{"compound": "monoclinic gallium sesquisulfide", "method": "DFT (r2SCAN)", "modulus of elasticity in shear [GPa]": 27, "modulus of elasticity in tension [GPa]": 65}
{"compound": "(100) Cu₂GeTe₂Se surface", "space_group": "Imm2", "method": "DFT (r2SCAN)", "work function Φ [eV]": 5.14}
{"compound": "CaInCrS₄", "space_group": "Imma", "method": "DFT (r2SCAN)", "modulus of elasticity in shear [GPa]": 15, "modulus of elasticity in tension [GPa]": 42}
{"compound": "MgCd3Te4", "space_group": "Amm2", "method": "r²SCAN+rVV10", "crystal density [g/cm³]": 5.28, "energy above the convex hull of competing phases [meV per atom]": 2, "cohesion energy [eV/atom]": 2.62}
{"compound": "RuSbS", "space_group": "P2₁/c", "method": "DFT (r2SCAN)", "modulus of elasticity in shear [GPa]": 97, "modulus of elasticity in tension [GPa]": 237}
{"compound": "KMgIn3", "space_group": "I-4m2", "method": "DFT (r2SCAN)", "B0 [GPa]": 31}
{"compound": "MgAl₂GeN₄", "space_group": "I-42m", "method": "G0W0 with spin-orbit coupling", "calculated E_gap [eV]": 5.37}
{"compound": "NaNi₂O₄", "space_group": "P2/m", "method": "r²SCAN+U", "enthalpy of formation [eV/atom]": -1.14}
{"compound": "CaPdF₆", "space_group": "R-3", "method": "r²SCAN+rVV10", "modulus of elasticity in shear [GPa]": 16, "modulus of elasticity in tension [GPa]": 42}
{"compound": "(110) alpha-FeB₂O₄ surface", "method": "DFT (r2SCAN)", "E_surf [J/m^2]": 0.87}
{"compound": "EuNi₂Sb₂", "space_group": "I4/mmm", "method": "r²SCAN+rVV10", "crystal density [g/cm³]": 8.44, "energy above the convex hull of competing phases [meV per atom]": 29, "cohesion energy [eV/atom]": 4.17, "density of states at the Fermi level [per eV per atom]": 0.56}
{"compound": "Zr₄N₅", "space_group": "C2/m", "system": "neutral V(N) defect", "method": "DFT (r2SCAN)", "change in total cell magnetization due to one vacancy [μ_B]": 0.00}
{"compound": "(121) Zr₂Cr₄Si₅ surface", "space_group": "Ibam", "method": "DFT (r2SCAN)", "E_surf [J/m^2]": 2.01}
{"compound": "Ti₂NbGa", "space_group": "Cmcm", "method": "DFT (r2SCAN)", "crystal density [g/cm³]": 6.55, "energy above the convex hull of competing phases [meV per atom]": -7, "cohesion energy [eV/atom]": 5.02, "density of states at the Fermi level [per eV per atom]": 0.78}
{"compound": "(NH₄)₂TiCl₆", "space_group": "Fm-3m", "method": "hybrid DFT (HSE06)", "calculated minimum vertical gap between the valence and conduction bands [eV]": 3.39}
{"compound": "Nb₃B₂", "space_group": "P4/mbm", "system": "Pᵢ defect", "method": "DFT (r2SCAN)", "relaxation volume of one P interstitial [Å3]": 15.5, "change in total cell magnetisation on addition of one phosphorus atom [μ_B]": 0.00}